[r²SCAN] MoGe2 (P6222): bulk modulus = 178 GPa
[r²SCAN] trigonal Sc3Os2Tl (#164): shear modulus = 50 GPa, Young's modulus = 134 GPa
[r²SCAN] tetragonal SrN2 (#139): density = 4.15 g/cm³, energy above competing phases = -185 meV/atom, cohesive energy = 4.45 eV/atom, states at Fermi level = 0.04 per eV per atom
[r²SCAN] monoclinic Ca3Al2P4(10-1) (#15): surface energy = 0.65 J/m²